Simulation summary

| Crystal | Symmetry | Case | Functional | Remark | Surface energy [J m⁻²] |
|---|---|---|---|---|---|
| Ga5AlP6 | Cm | (010) surface, 11.5 Å film | DFT-PBE | doubtful: it includes the strain energy of another functional's geometry | 0.7 |
| HfNbCN | P4/mmm, tetragonal | (110) surface, 6.7 Å film | PET-OMat-S (machine-learned potential) | - | 1.2 |
| AlB2-type MoB2 | - | (11-20) surface, 9.1 Å film | r²SCAN+SOC | doubtful: it includes the strain energy of another functional's geometry | 2.2 |
| FeB-type TiSi | Pnma, orthorhombic | (001) surface, 7.4 Å film | rev-vdW-DF2 | doubtful: it includes the strain energy of another functional's geometry | 2.7 |
| Sr2MgH6 | P-3m1, trigonal | (10-10) surface, 9.4 Å film | DFT-PBEsol | - | 0.7 |
| InGa2Al2As5 | R3m, rhombohedral | (11-20) surface, 8.1 Å film | PET-MAD-S 1.6 (machine-learned potential) | - | 0.7 |
| monoclinic HfO2 | P21/c | (001) surface, 7.8 Å film | SevenNet-l3i5 (machine-learned potential) | - | 1.2 |
| CuV2O6 | P-1 | (100) surface, 6.9 Å film | DFT-PBEsol | - | 0.3 |